Computed values

Within r2SCAN, the 7 non-hydroxyl O atoms (those within 4 Å of the defect) at interstitial H (charge +1; as a hydroxyl; nearest metals In at 2.6 Å, In at 2.7 Å, Zn at 3.0 Å, Zn at 3.6 Å and Zn at 3.8 Å) in low-density amorphous structure of InGaZnO₄ at 4.75 grams per cubic centimetre (remark: not checked against measurements; a learned potential made the glass; without the cell's charged background, about 0.2 eV higher per unit of positive charge) is found to have an average defect-induced change in the initial-state O 1s binding energy of the same atoms of 0.26 eV. The 11 O atoms (those within 4 Å of the defect) at an O vacancy (charge +2; the missing O was bonded to 1 In and 2 Ga; nearest metals In at 2.1 Å, Ga at 2.6 Å, Ga at 2.7 Å, Zn at 3.2 Å and In at 3.3 Å) in amorphous In-Ga-Zn oxide (In:Ga:Zn = 2:1:1) was studied in r2SCAN (remark: not checked against measurements; a learned potential made the glass; without the cell's charged background, about 0.2 eV higher per unit of positive charge), where its average defect-induced change in the initial-state O 1s binding energy of the same atoms equals 0.00 eV.